polar orthorhombic HfO₂ [Pca2₁, orthorhombic], point defect C_O, at the O site with 4 Hf neighbors (average distance 2.18 Å), spin moment 0 μB in the +2 charge state and 1 μB in the +1 charge state, with the +2 charge state in a metastable structure
functional: r²SCAN
remark: this method missed its lab check
transition level above valence band (+2/+1): 1.84 eV
transition level below conduction band (+2/+1): 3.10 eV

bare β-Ga2O3(010), surface Ga atom (bonded to 3 O, and to N of the adsorbate; level with the adsorbate-free surface's top heavy atom) beside reacted SiH3(NiPr2) (split into C6H16NSi (on Ga and O) and H (on Ga)), coverage 0.73 per nm²
functional: r²SCAN+rVV10
remark: the surface is metastable, as it has a lower form; other products may be lower
shortest bond length Ga-O: 1.82 Å
longest bond length Ga-O: 1.92 Å
bond length Ga-N (to the adsorbate): 2.00 Å

[WO(C₆H₆O₇)(OH)(H₂O)] dissolved in water, octahedral, doublet, ligand bound by 1 alcohol OH and 2 carboxyl O, protonated at carboxyl O and coordinated alcohol O; ligand, in any protonation state: citrate
functional: B3LYP-D4/C-PCM with 12 explicit outer waters
number of hydrogen bonds accepted from the outer waters: 4

loss of N(CH₃)₂ from adsorbed Al(N(CH₃)₂)Br₂, giving AlBr₂* + N(CH₃)₂* on Al-terminated D023-ZrAl₃(110)
functional: optB88-vdW//rev-vdW-DF2
remark: this method puts whole depositions too far uphill
reaction energy (each species adsorbed separately): 0.05 eV

Al₂O₃ on (0001) GaN, added O atom (bonded to 3 Ga at 1.92 to 1.93 Å; 1.2 Å into the GaN from the interface at the N face (000-1) of GaN) at an N dangling bond (backed by three Ga) with O in place of the N (charge 0; 1.2 Å into the GaN from the interface at the N face (000-1) of GaN) in a stack
functional: PBEsol ΔSCF on HSE06 geometries
remark: atoms' shifts narrowly missed their lab check; one small model of the interface; the glass has partly ordered; includes this model's interface dipole
core-level O 1s binding-energy shift (relative to the mean line inside the amorphous Al2O3 without the defect): -0.29 eV
initial-state part of the O 1s shift (relative to the mean line inside the amorphous Al2O3 without the defect): 0.89 eV
final-state (screening) part of the O 1s shift (relative to the mean line inside the amorphous Al2O3 without the defect): -1.18 eV

sphalerite-type CdTe, Hᵢ-Va_Te associate, charge -1, C2v symmetry, local vibrational mode: the 3rd highest of 3, a bend or wag of H across its bonds to Cd and Cd
functional: r²SCAN
remark: the cell may be too small
share of the mode's kinetic energy (on the defect's H): 0.99
angle of the motion from a ⟨110⟩ direction (for the defect's H): 0 degrees

amorphous W72Si18C10, melt-quenched
functional: PBEsol
remark: a learned potential made the glass
density of states at the Fermi level: 0.55 states/(eV atom)

amorphous-phase InGaZnO₄, O atom (neighbours Ga at 1.87 Å (which has 3 O), In at 2.04 Å (5 O), In at 2.27 Å (5 O), Zn at 2.31 Å (4 O); 2.82 Å from the defect) at an O vacancy holding one H (charge 0; as H on metal; the missing O was bonded to 3 In and 1 Zn; nearest metals Zn at 1.8 Å, In at 2.2 Å, In at 2.4 Å, In at 2.6 Å and Zn at 3.0 Å)
functional: LAK on r²SCAN geometries
remark: not checked against measurements; a learned potential made the glass; it may ionize in a larger cell; this form is never the stable one in HSE06
isotropic ¹⁷O hyperfine coupling: -82.0 MHz
principal ¹⁷O hyperfine value (smallest in size): -68.0 MHz
principal ¹⁷O hyperfine value (middle in size): -68.0 MHz
principal ¹⁷O hyperfine value (largest in size): -108 MHz

the reaction H2* → 2 H* on Ru(10-15) precovered with 1.8 dmpd per nm², 1.69 nm² cell, dmpd: 2,4-dimethylpentadienyl
functional: harmonic transition-state theory on optB88-vdW//rev-vdW-DF2
remark: the same calculation in rev-vdW-DF2 missed its lab check on clean surfaces' barriers; any barrier to entering the layer is left out
log10 of the reaction probability per collision from the gas (300 °C, if the layer doesn't block it): 0.0

ZB InP, P_In-O_P associate, charge +3, atom: In with 3 P at 2.50 to 2.51 Å, 2.9 Å from the defect
functional: HSE06 ΔSCF on r²SCAN geometries
remark: such values missed their lab check, which had only other elements; one k-point can split like atoms by about 0.3 eV
core-level In 3d binding-energy shift (relative to the perfect crystal): 1.26 eV

gas-phase silylation Ni(tmeda)Cl2 + SiH4 → Ni(tmeda)(SiH3)Cl + HCl, tmeda: tetramethylethylenediamine
functional: ωB97X-D3(BJ)
reaction entropy at 298 K and 1 bar: -15.1 J/(mol K)
zero-point contribution to the reaction enthalpy: 0.0 kJ/mol

parallel bilayer of GaSe-type AlTe midway between AbbA BccB and AbbA CaaC stacking, anion positions in capital letters, lowest atomic plane first
functional: LDA
remark: not checked against measurements
energy relative to AbbA BccB stacking: 18.89 meV per unit cell
interlayer spacing between the facing atomic planes: 3.508 Å

monoclinic ZrO₂, Ca_Zr-C_O associate, charge +4, at a 3-fold site of O, C1 symmetry, atom: the defect's C, with 3 O and 3 Zr as neighbours
functional: r²SCAN
on-site force constant (stiffest axis, with all other atoms held): 77.9 eV/Å²
on-site force constant (middle axis, with all other atoms held): 69.3 eV/Å²
on-site force constant (softest axis, with all other atoms held): 23.7 eV/Å²

amorphous SiO₂ with free OH (rearranged, 2.8 HCl adsorbed per nm²), 1.45 nm² supercell
functional: r²SCAN+rVV10
remark: a rebuilt layer, which a real surface needn't reach; one patch of a glass that a learned potential made
highest occupied level of the slab's upper half (relative to vacuum): -8.51 eV
lowest unoccupied level of the slab's upper half (relative to vacuum): -2.12 eV

originally adsorbate-free Si(100) with buckled dimer rows in p(2×2) order, with 3.4 S nm⁻² added by adsorption, reaction 1/2 S2(g) → S(surface), 1.18 nm² supercell
functional: RPBE//r²SCAN+rVV10
remark: r2SCAN+rVV10 missed its lab check on metals; a rebuilt layer, which a real surface needn't reach
mean reaction energy (from zero up to this coverage): -1.97 eV
mean reaction energy (from 1.7 per nm² up to this coverage): -1.90 eV

amorphous In-Ga-Zn oxide (In:Ga:Zn = 2:3:1), Ga atom (bonded to 4 O; 3.83 Å from the defect) at interstitial H (charge -1; as H on metal; nearest metals Ga at 1.9 Å, In at 1.9 Å, Ga at 3.0 Å, Ga at 3.2 Å and Ga at 3.3 Å)
functional: HSE06 on r²SCAN geometries
remark: such values missed their lab check; a learned potential made the glass; usually not the lowest form at this charge
quadrupole coupling C_Q of ⁷¹Ga: 9.4 MHz

adsorbed Al(CH₃)F₂ on Al-terminated NiAl(100)
functional: r²SCAN+rVV10//rev-vdW-DF2
remark: the same calculation in rev-vdW-DF2 missed its lab check
adsorption energy (negative if bound): -2.89 eV
formation energy (against Al(s), CH4(g), HF(g) and H2(g)): -4.92 eV

amorphous In-Zn oxide (In:Zn = 2:1), In atom (with a share of the trapped electrons; neighbours O at 2.10, 2.12 and 2.21 Å; nearest metal In at 2.85 Å; 2.49 Å from the defect) at interstitial H (charge -1; as a hydroxyl; nearest metals Zn at 2.4 Å, In at 2.5 Å, Zn at 2.6 Å, In at 2.8 Å and In at 3.1 Å)
functional: r²SCAN
remark: such values missed their lab check, which had only other elements; a learned potential made the glass; metals trap two of the electrons, and in HSE06 such forms are almost never as stable as charge +1; includes a lasting rearrangement of the glass
quadrupole coupling C_Q of ¹¹⁵In: -302 MHz
field-gradient asymmetry η: 0.15

Cl2 adsorbed on Si0.5Ge0.5(100), with OH on each dimer's Si and H on its Ge, on alternate sides of the row, coverage 0.82 per nm², intact
functional: r²SCAN+rVV10
remark: one random arrangement of the alloy; at best metastable, as a reacted form is lower in r2SCAN+rVV10
shortest hydrogen bond (O-H···Cl, from the surface's H to the acceptor): 2.37 Å
largest change in Cl-Cl bond length on adsorption: 0.047 Å

wurtzite AlN, Ti_Al-O_N associate, charge -1, spin 3/2, about C1 symmetry, nucleus: Al with 4 N at 1.85 to 1.90 Å, 5.23 Å from the atom with the most spin
functional: PBEsol on HSE06 geometries
quadrupole coupling eQVzz/h of ²⁷Al: 2.35 MHz
net spin on the atom (in its Voronoi cell): 0.016 electrons

bare tetragonal SrTiO3(001), SrO-ended, ordered monolayer of the thiol C10H5F17S (R-SH → RS* + H*, R = 1H,1H,2H,2H-perfluorodecyl, H* on a surface anion), 2.2 molecules per nm², 2 per cell
functional: rev-vdW-DF2
remark: this kind of calculation missed its lab check; such changes were mostly too negative
change in work function on coating (the step in the vacuum level, with no band bending): 1.85 eV

the reaction Al(hfac)I2* → AlI2* + hfac* on Al/Cu-terminated θ-CuAl2(101), hfac: hexafluoroacetylacetonate
functional: rev-vdW-DF2
remark: this method missed its lab check; DFT didn't follow the whole path
activation barrier from the adsorbed reactant: 0.62 eV
energy of the transition state relative to the gas-phase reactant: -1.25 eV

In2O3 (Ia-3) with Se on 6.25% of the In sites (1.9×10²¹ cm⁻³), periodic array of neutral dopants, site beside 6 O, at the undoped r2SCAN lattice, site symmetry 1, no spin-orbit coupling
functional: r²SCAN
remark: not checked against measurements; another form is close in energy, and other methods may prefer it
shift of the valence band edge on doping (aligned at the host's cores): -0.056 eV
spectral weight kept by the valence band edge: 73 %
share of the valence band edge on Se: 0.4 %
shift of the conduction band edge on doping (aligned at the host's cores): 0.356 eV
spectral weight kept by the conduction band edge: 66 %
share of the conduction band edge on Se: 6.2 %

amorphous Ga-Zn oxide (Ga:Zn = 2:1), O atom (bonded to 2 Ga and 1 Zn at 1.83 to 1.94 Å) (the lower in coupling of 2 such), defect-free, quenched sample 3
functional: HSE06 on r²SCAN geometries
remark: such values missed their lab check; a learned potential made the glass
quadrupole coupling C_Q of ¹⁷O: 5.43 MHz

reaction Hf(N(CH3)2)3(NH3)(Cp)* → Hf(N(CH3)2)2(NH3)(Cp)* + N(CH3)2* on Hf/N-terminated HfN(100)
functional: optB88-vdW//rev-vdW-DF2
remark: this method puts whole depositions too far uphill
reaction energy (each species adsorbed separately): -0.58 eV

wurtzite-structure ZnO with 4.17% cation-site occupancy by zirconium and 4.17% charge-compensating metal-site vacancies, zero pressure, one Zn₄₄Zr₂O₄₈ SQS, single-domain state
functional: HSE06
remark: not checked against measurements
piezoelectric constant e33: 0.81 C/m²
piezoelectric constant e31: -0.52 C/m²
piezoelectric constant e15: -0.40 C/m²
piezoelectric constant e31,f of a clamped film: -1.00 C/m²

amorphous Ga-Zn oxide (Ga:Zn = 1:2), O atom (neighbours Zn at 1.95 Å (which has 4 O), Zn at 1.98 Å (4 O), Zn at 2.01 Å (4 O), Zn at 2.02 Å (3 O); 3.26 Å from the defect) at an O vacancy (charge 0; the missing O was bonded to 4 Zn; nearest metals Zn at 1.5 Å, Zn at 1.6 Å, Zn at 1.9 Å, Zn at 2.2 Å and Zn at 3.1 Å)
functional: r²SCAN with a full core hole
remark: such values missed their lab check; a learned potential made the glass
shift of the onset of the O K-edge absorption (relative to the same atom without the defect): -0.38 eV
shift of the centroid of the O K-edge absorption (relative to the same atom without the defect): -0.06 eV

elementary step CCHCH₂CHCCHCHC* + O* → CCHCHCHCCHCHC* + OH* on Pt(111)
functional: RPBE//rev-vdW-DF2
activation barrier from the separately adsorbed reactants: 1.44 eV

[La(SO₄)(H₂O)₈]+ in water, capped square antiprismatic, singlet, ligand bound by 1 sulfuryl O; ligand, in any protonation state: sulfate
functional: B3LYP-D4/C-PCM with no outer waters
O-H bond length of the most positive H: 0.970 Å
zero-point energy: 545.1 kJ/mol
coordination number of La: 9

addition reaction Nb((CH₃)₃CN)(N(CH₃)₂)3 + BH₃ → NbH(BH₂NC(CH₃)₃)(N(CH₃)₂)3 in the gas phase
functional: ωB97X-D3(BJ)
remark: a species has a lower, rearranged form
Hirshfeld charge on the Nb in the product: 0.75 e
Hirshfeld charge on the B in the product: 0.09 e

bare Ta(110), surface Ta atom (bonded to H and 10 Ta; level with the adsorbate-free surface's top heavy atom; one of 2 alike) beside reacted SiH(NMe2)3 (split into C6H18N3Si (on Ta) and H (on Ta)), coverage 0.81 per nm²
functional: r²SCAN on r²SCAN+rVV10 geometries
remark: other products may be lower
Bader charge of Ta (ground state): 0.07 e
Bader charge of Ta (with the core hole, counting its charge): -0.63 e

perovskite (BaTiO₃)_8 containing 1 Ti-site Zn and 2 Ba-site La, lowest-energy configuration found, zero stress, space group Cm, pseudocubic axes with a ≤ b ≤ c
functional: LDA
remark: the same calculation in PBEsol on the r2SCAN+rVV10 structure missed its lab check
optical permittivity along a: 6.23
optical permittivity along b: 6.04
optical permittivity along c: 6.04